crystal; symmetry; theory; remark; formation energy [eV per atom]
MgPb₃Sn₂Te₆; P3m1; DFT (LDA); doubtful: it includes the strain energy of another functional's geometry; -0.38
Cu₂Se₃; Immm; r²SCAN+SOC; doubtful: it includes the strain energy of another functional's geometry; 0.05
Pd8CuNiIn6; I4/mmm; DFT-r2SCAN; -; -0.44
Pb4SiC5; R3m; TPSS; doubtful: it includes the strain energy of another functional's geometry; 1.55